DFT results

Calculations on the band of the symmetric P-H stretch of PH2 bonded to Si (one mode per cell) at the reacting site after the step PH3(g) → PH2* + H* (at an adatom and the nearest rest atom (bare Si and bare Si)) on clean Si(111)-2×2 with adatoms (cell area 1.5 nm²) with DFT (PBEsol) (remark: not checked against measurements; the product may have lower forms; rough, from few k-points) yield an infrared intensity (per cell, summed over both in-plane directions) of 33 km/mol.